* the reaction N2O* → NO* + N* on Ru(0001) precovered with 0.6 cymene per nm², 1.59 nm² cell, cymene: p-cymene: optB88-vdW//rev-vdW-DF2 (remark: the same calculation in rev-vdW-DF2 missed its lab check on clean surfaces' barriers; the clean surface's value is doubtful; the clean surface's cell may differ in width) ΔE<sub>TS</sub> relative to the clean surface (gas-phase reference for both) -0.08 eV
* the reaction HI* → H* + I* on Mo(110) precovered with 6.2 Br per nm², 1.12 nm² cell: optB88-vdW//rev-vdW-DF2 (remark: the same calculation in rev-vdW-DF2 missed its lab check on clean surfaces' barriers; the saddle is mainly another motion than the bond's breaking; the clean surface's value is doubtful) ΔE<sub>TS</sub> relative to the clean surface (gas-phase reference for both) 0.33 eV
* reaction O<sub>2</sub>* → 2 O* on Ir(111) precovered with 1.9 hfac per nm², 1.61 nm² cell, hfac: hexafluoroacetylacetonate: rev-vdW-DF2 (remark: this method missed its lab check on clean surfaces' barriers; the clean surface's cell may differ in width) ΔE<sub>TS</sub> relative to the clean surface (gas-phase reference for both) 0.13 eV
* the reaction NH3* → NH2* + H* on Rh(211) precovered with 1.7 (MeCp) per nm², 1.78 nm² cell: RPBE//rev-vdW-DF2 (remark: the layer has a lower arrangement that the search missed; the clean surface's cell may differ in width) ΔE<sub>TS</sub> relative to the clean surface (gas-phase reference for both) 0.56 eV